| Crystal | Symmetry | System | Method | Remark | Result |
|---|---|---|---|---|---|
| monoclinic La4Ru4AlGa | C2 | +1.2% equibiaxial strain in (100) | TASK | - | electronic density of states near the Fermi level (within about 0.2 eV) 0.383 states/eV per atom |
| TiCoPtAl | Pmma | - | r2SCAN meta-GGA | - | electronic density of states near the Fermi level (within about 0.2 eV) 0.595 states/eV per atom |
| monoclinic PtTaNbTe6 | Cm | +3% equibiaxial strain in (001) | r2SCAN+rVV10 | - | electronic density of states near the Fermi level (within about 0.2 eV) 0.245 states/eV per atom; energy difference ΔE with respect to the unstrained lattice 10.29 meV atom⁻¹; direction-averaged in-plane stress σip (positive for tension) 1.896 GPa |
| rhombohedral V3Cr3Ge2 | R32 | - | HSE06 hybrid DFT | - | electronic density of states near the Fermi level (within about 0.2 eV) 0.360 states/eV per atom |
| orthorhombic Au2Ag6Bi | Immm | - | r2SCAN+SOC | doubtful | electronic density of states near the Fermi level (within about 0.2 eV) 0.252 states/eV per atom |
| tetragonal FePdP | P4/nmm | - | r2SCAN-L | - | electronic density of states near the Fermi level (within about 0.2 eV) 0.764 states/eV per atom; spin polarization around the Fermi energy -64.42 %; maximum local spin moment 0.845 Bohr magnetons |
| rhombohedral VPbO2 | R-3m | - | DFT-LDA | - | electronic density of states near the Fermi level (within about 0.2 eV) 1.039 states/eV per atom; ⟨vF⟩ 1.943 10⁵ m/s; spin polarization around the Fermi energy 91.70 %; maximum local spin moment 1.686 Bohr magnetons |
| WMo2Ni | R-3m | - | r2SCAN meta-GGA | - | electronic density of states near the Fermi level (within about 0.2 eV) 0.874 states/eV per atom; ⟨vF⟩ 4.452 10⁵ m/s |
| Fe2IrRh3Pt3 | Cm | +1.5% biaxial strain in the (010) plane | r2SCAN meta-GGA | not the ground state | electronic density of states near the Fermi level (within about 0.2 eV) 1.060 states/eV per atom; spin polarization around the Fermi energy -3.08 %; maximum local spin moment 3.325 Bohr magnetons |
| orthorhombic La2Rh2PdGa3 | Amm2 | - | EV93 | - | electronic density of states near the Fermi level (within about 0.2 eV) 0.713 states/eV per atom |
| monoclinic SrZrFe4Ge4 | C2/m | ferromagnetic configuration | DFT (PBEsol) | - | electronic density of states near the Fermi level (within about 0.2 eV) 0.650 states/eV per atom; spin polarization around the Fermi energy -5.83 %; maximum local spin moment 1.903 Bohr magnetons |
| tetragonal RuCu3Al5 | I-4m2 | uniaxially strained by -2.4% along [100] | DFT-LDA | - | electronic density of states near the Fermi level (within about 0.2 eV) 0.461 states/eV per atom |
| BiVF6 | R-3 | - | AM05 | - | electronic density of states near the Fermi level (within about 0.2 eV) 0.946 states/eV per atom; spin polarization around the Fermi energy 100 %; maximum local spin moment 1.507 Bohr magnetons |
| tetragonal Sc2W | I4/mmm | - | HSE03 | - | electronic density of states near the Fermi level (within about 0.2 eV) 1.345 states/eV per atom; ⟨vF⟩ 3.380 10⁵ m/s |
| rhombohedral ScAuTe2 | R-3m | - | r2SCAN+SOC | - | electronic density of states near the Fermi level (within about 0.2 eV) 0.097 states/eV per atom |
| cubic Ta5W3 | Im-3m | - | r2SCAN meta-GGA | - | electronic density of states near the Fermi level (within about 0.2 eV) 0.889 states/eV per atom |